{"compound": "SnSiO₄", "space_group": "C222₁, no. 20", "system": "point defect Bi_Sn, sublattice concentration 1/4", "method": "PBEsol", "net spin magnetization integrated over the cell [μ_B]": 1, "maximum site-projected spin moment [μ_B]": 0.232}
{"compound": "Sn₂GeSiO₈", "space_group": "Imm2, no. 44", "system": "point defect Bi_Sn (site 2 of 2), with 16.7% bismuth", "method": "r²SCAN+D3(BJ)", "remark": "doubtful", "net spin magnetization integrated over the cell [μ_B]": 0.481, "maximum site-projected spin moment [μ_B]": 0.108}
{"compound": "InAlGa₂O₆", "space_group": "R3, no. 146", "system": "point defect Cd_In, sublattice concentration 1/4", "method": "vdW-DF-cx", "net spin magnetization integrated over the cell [μ_B]": 1, "maximum site-projected spin moment [μ_B]": 0.103}
{"compound": "SnSe₂O₆", "space_group": "Pa3̄, no. 205", "system": "point defect Al_Sn, sublattice concentration 1/4", "method": "r2SCAN", "net spin magnetization integrated over the cell [μ_B]": 0.999, "maximum site-projected spin moment [μ_B]": 0.093}
{"compound": "Ge3Si3N8", "space_group": "P-6", "system": "Al substituting for Ge, 1 in 6", "method": "PBE", "remark": "doubtful: the moment doesn't fit the electron count, so bands are partly filled on this k-mesh", "net spin magnetization integrated over the cell [μ_B]": 0.852, "maximum site-projected spin moment [μ_B]": 0.098}
{"compound": "rocksalt RbBr", "system": "point defect S_Br, with 12.5% sulfur", "method": "PBEsol", "net spin magnetization integrated over the cell [μ_B]": 1, "maximum site-projected spin moment [μ_B]": 0.432}
{"compound": "Mg₂SiGeO₆", "space_group": "R3, no. 146", "system": "point defect In_Si, sublattice concentration 1/4", "method": "mBJ", "net spin magnetization integrated over the cell [μ_B]": 1, "maximum site-projected spin moment [μ_B]": 0.120}
{"compound": "cotunnite-type SnCl₂", "space_group": "Pnma, no. 62", "system": "point defect Sb_Sn, sublattice concentration 1/8", "method": "vdW-DF-cx", "net spin magnetization integrated over the cell [μ_B]": 1, "maximum site-projected spin moment [μ_B]": 0.672}
{"compound": "RuS₂", "space_group": "Pnnm, no. 58", "system": "point defect Co_Ru, sublattice concentration 1/8", "method": "r2SCAN", "net spin magnetization integrated over the cell [μ_B]": 1, "maximum site-projected spin moment [μ_B]": 1.098}
{"compound": "tetragonal rutile SnO₂", "system": "point defect V_Sn (q = 0), 24 atoms/cell", "method": "PBEsol", "net spin magnetization integrated over the cell [μ_B]": 3.998, "maximum site-projected spin moment [μ_B]": 0.609}
{"compound": "MgZnO₂", "space_group": "Pmc2₁, no. 26", "system": "point defect V_Mg (q = 0), 32 atoms/cell", "method": "PBE", "net spin magnetization integrated over the cell [μ_B]": 2, "maximum site-projected spin moment [μ_B]": 0.280}
{"compound": "SrNiO2", "space_group": "Cmcm", "system": "Fe substituting for Ni, 25% Fe", "method": "HSE06", "net spin magnetization integrated over the cell [μ_B]": 4, "maximum site-projected spin moment [μ_B]": 3.215}